{"compound": "K2BeO2", "space_group": "P21/c", "system": "nitrogen-for-oxygen substitution (N_O) (next to 1 Be), 1-in-16 replacement", "method": "GGA-PBEsol", "substitutional energy [eV]": 5.30}
{"compound": "Y4HfRh5", "space_group": "P4/mmm", "system": "(110) surface, 7.0 Å film", "method": "r²SCAN", "mean density of states in a window of roughly ±0.2 eV centred on EF [states/eV per atom]": 0.646}